Y4Ru2Ag [R-3m], (10-11) surface, 8.2 Å film by r²SCAN+SOC => density of electronic states g(E) within roughly 0.2 eV on either side of the Fermi level 0.768 states/eV per atom
MgLaPt(100) surface [P4/nmm], 8.4 Å thick film by HSE06 => density of electronic states g(E) within roughly 0.2 eV on either side of the Fermi level 0.462 states/eV per atom
Fe4CoPd2Ni(110) surface [P4mm], 3.7 Å thick film by r2SCAN => density of electronic states g(E) within roughly 0.2 eV on either side of the Fermi level 0.738 states/eV per atom, spin polarization near the Fermi level -65.73 %, largest on-site spin moment 3.339 Bohr magnetons
Fe2Ge(10-10) surface [P-62m], 5.7 Å thick film by PBEsol => density of electronic states g(E) within roughly 0.2 eV on either side of the Fermi level 0.930 states/eV per atom, spin polarization near the Fermi level -54.74 %, largest on-site spin moment 2.501 Bohr magnetons